Calculations on Ba2PtH4 [I4/mmm] (on the lattice of Sr2PtH4) with r2SCAN meta-GGA (remark: doubtful: two programs disagree under PBEsol) yield an average high-frequency dielectric constant of 7.058, a static refractive index n(0) averaged over directions of 2.657 and an extraordinary minus ordinary refractive index of -0.209.
Calculations on TiPdPb [F-43m, no. 216] with DFT (PBEsol) (remark: doubtful) yield an average high-frequency dielectric constant of 26.39 and a static refractive index n(0) averaged over directions of 5.137.
Calculations on Bi₆WO₁₂ [R-3, no. 148] (+1.5% shear strain between [1-100] and [11-20]) with r2SCAN+D3(BJ) yield an average high-frequency dielectric constant of 6.026 and a static refractive index n(0) averaged over directions of 2.455.
Calculations on CdBeZn₂S₄ [P3m1, no. 156] (+2.25% shear strain between [1-100] and [0001]) with r2SCAN+D3(BJ) yield an average high-frequency dielectric constant of 5.328 and a static refractive index n(0) averaged over directions of 2.308.
With SOGGA11, we obtain for Li₂NaAuO [P4/mmm, no. 123] (remark: doubtful) an average high-frequency dielectric constant of 10.33 and a static refractive index n(0) averaged over directions of 3.214.
Calculations on BaMg₅P₄ [P-3m1, no. 164] (+2.25% uniaxial strain along [1-100]) with r2SCAN+D4 yield an average high-frequency dielectric constant of 7.683 and a static refractive index n(0) averaged over directions of 2.772.
Calculations on CsKRb2Ag4Te4 [I4mm] with HLE16 yield an average high-frequency dielectric constant of 4.556 and a static refractive index n(0) averaged over directions of 2.135.
Calculations on In2S2Te [I41md] with DFT (PBEsol) yield an average high-frequency dielectric constant of 6.102 and a static refractive index n(0) averaged over directions of 2.470.
Calculations on Sc₂ZnSnO₆ [R3, no. 146] with PBEsol+U yield an average high-frequency dielectric constant of 4.621, a static refractive index n(0) averaged over directions of 2.150 and an extraordinary minus ordinary refractive index of -0.055.
With DFT (PBEsol), we obtain for MgZn₃STe₃ [R3m, no. 160] (on the lattice of CdZn3STe3) (remark: doubtful) an average high-frequency dielectric constant of 7.685 and a static refractive index n(0) averaged over directions of 2.772.
Calculations on KRb₃Ag₂Sb₂ [Pm, no. 6] with r2SCAN meta-GGA yield an average high-frequency dielectric constant of 6.149 and a static refractive index n(0) averaged over directions of 2.480.
With r2SCAN meta-GGA, we obtain for Ca2In4SO7 [R3m] an average high-frequency dielectric constant of 4.115 and a static refractive index n(0) averaged over directions of 2.029.
Calculations on Si₂Se₃O [C2, no. 5] with r2SCAN+D3(BJ) yield an average high-frequency dielectric constant of 4.797 and a static refractive index n(0) averaged over directions of 2.190.
Calculations on In3AlP3As [Amm2] (+1.2% biaxial strain in the (010) plane) with r2SCAN meta-GGA (remark: doubtful) yield an average high-frequency dielectric constant of 9.497 and a static refractive index n(0) averaged over directions of 3.082.
Calculations on NaBeBi [P6₃/mmc, no. 194] with DFT (PBEsol) (remark: doubtful) yield an average high-frequency dielectric constant of 12.93, a mean phonon thermal conductivity κ_ph at a temperature of 300 K of 4.731 W/m·K, a lattice contribution to the thermal conductivity normal to the c axis at 300 K of 6.633 W/m·K, an average κ_L at 300 K (isotopically pure) of 4.731 W/m·K and a static refractive index n(0) averaged over directions of 3.595.
Calculations on PbTa₂O₆ [P4/mmm, no. 123] with r2SCAN meta-GGA yield an average high-frequency dielectric constant of 5.467, a static refractive index n(0) averaged over directions of 2.338 and an extraordinary minus ordinary refractive index of -0.062.
With DFT (PBEsol), we obtain for NaSbTe₂ [R3m, no. 160] (remark: doubtful) an average high-frequency dielectric constant of 16.43 and a static refractive index n(0) averaged over directions of 4.054.
Calculations on Cd2PbZnSe4 [I-42m] with DFT (PBEsol) yield an average high-frequency dielectric constant of 7.868 and a static refractive index n(0) averaged over directions of 2.805.
With AM05, we obtain for Na2HfF6 [P-31m] an average high-frequency dielectric constant of 2.061, a static refractive index n(0) averaged over directions of 1.436 and an extraordinary minus ordinary refractive index of 0.006.
Calculations on Mg2AlGaAs2O2 [Pc] with r2SCAN meta-GGA yield an average high-frequency dielectric constant of 6.829 and a static refractive index n(0) averaged over directions of 2.613.
Calculations on Cd₂HgAsI₃ [Pm, no. 6] with r2SCAN+D3(BJ) (remark: doubtful) yield an average high-frequency dielectric constant of 5.843 and a static refractive index n(0) averaged over directions of 2.417.
Calculations on Na₂TlSbSe₄ [I-42m, no. 121] with DFT (PBEsol) yield an average high-frequency dielectric constant of 6.759 and a static refractive index n(0) averaged over directions of 2.600.
Calculations on Ga₄CO₄ [I-4, no. 82] with DFT-LDA yield an average high-frequency dielectric constant of 4.415, a static refractive index n(0) averaged over directions of 2.101 and an extraordinary minus ordinary refractive index of 0.049.
Calculations on Rb₂Na₂TiTe₄ [C222, no. 21] with r2SCAN meta-GGA yield an average high-frequency dielectric constant of 4.101 and a static refractive index n(0) averaged over directions of 2.025.
With r2SCAN+D3(BJ)-ATM, we obtain for Ca3AlGa2Si2NbO14 [C2] (-0.5% uniaxial strain along [100]) an average high-frequency dielectric constant of 3.291 and a static refractive index n(0) averaged over directions of 1.814.
Calculations on Pb3ZnS3Se [P3m1] with DFT (PBEsol) yield an average high-frequency dielectric constant of 8.032 and a static refractive index n(0) averaged over directions of 2.834.
With r2SCAN meta-GGA, we obtain for Cs2SiH6 [Fm-3m] an average high-frequency dielectric constant of 2.942, a static refractive index n(0) averaged over directions of 1.715 and an extraordinary minus ordinary refractive index of 0.000.
With DFT (PBEsol), we obtain for CaAg₂S₂ [I4/mmm, no. 139] (remark: doubtful) an average high-frequency dielectric constant of 10.18 and a static refractive index n(0) averaged over directions of 3.191.
With EV93, we obtain for Ba₂SrCl₆ [P-62m, no. 189] an average high-frequency dielectric constant of 3.061, a static refractive index n(0) averaged over directions of 1.750 and an extraordinary minus ordinary refractive index of -0.029.
With r2SCAN meta-GGA, we obtain for KGaGeSe₃S [P1, no. 1] an average high-frequency dielectric constant of 5.083 and a static refractive index n(0) averaged over directions of 2.255.
With r2SCAN meta-GGA, we obtain for Ba2MgS2Br2 [I4/mmm] an average high-frequency dielectric constant of 3.957, a static refractive index n(0) averaged over directions of 1.989 and an extraordinary minus ordinary refractive index of -0.024.
With r2SCAN+D3(BJ), we obtain for Cs₂NaInBr₅Cl [I4mm, no. 107] an average high-frequency dielectric constant of 3.090 and a static refractive index n(0) averaged over directions of 1.758.